DFT results

| formula | space group | functional | remark | highest-frequency Γ mode without LO–TO splitting [cm-1] |
|---|---|---|---|---|
| monoclinic Nb₂TiC₂ | C2/c, No. 15 | PET-MAD-S 1.6 (machine-learned potential) | without LO-TO splitting | 636 |
| La4Ag3Cu | P4/mmm | PET-OMAD-S (machine-learned potential) | without LO-TO splitting | 111 |
| Ti2AlO5 | Cmcm | PBEsol | without LO-TO splitting | 784 |
| tetragonal FeCrNbTa | P4mm, No. 99 | PET-OMat-S (machine-learned potential) | without LO-TO splitting | 280 |
| tetragonal NiPd₄Mg₅ | P4/mmm, No. 123 | MACE-MPA-0 (machine-learned potential) | doubtful: it relaxed to a cell whose proportions differ from the given one's by over 8%; without LO-TO splitting | 289 |
| FeCo5Ni2 | I4/mmm | PBEsol | without LO-TO splitting | 286 |
| tetragonal CuPdBaSb₂ | P4/nmm, No. 129 | PBEsol | without LO-TO splitting | 172 |
| monoclinic AgAsO₃ | C2/m, No. 12 | MACE-MPA-0 (machine-learned potential) | without LO-TO splitting | 667 |